Simulation summary

InAlAsSb in P3m1 by PET-OMat-S (machine-learned potential) → formation energy -0.21 eV per atom
MgGeSe2 in R-3m by r²SCAN → formation energy -0.75 eV per atom
ScTiCuGa in P4mm by r²SCAN → formation energy -0.37 eV per atom
Sr₂Sb₅As in Cm by vdW-DF2 → formation energy -0.45 eV per atom